Simulation summary

With LDA on r2SCAN+rVV10 geometries, we obtain for an unsupported 6-cation-layer slab model of the rutile (P42/mnm) TiO2 (110) surface (2×1 cell, bare, doped with 2 Al for Ti and 1 O vacancy per 38 Å² cell, dopants in the middle layers) (remark: not checked against measurements) a solution energy (taking up corundum and giving off rutile TiO2) of 0.951 eV per Al and a magnitude of the change on doping in the vacuum-level step of 0.34 eV.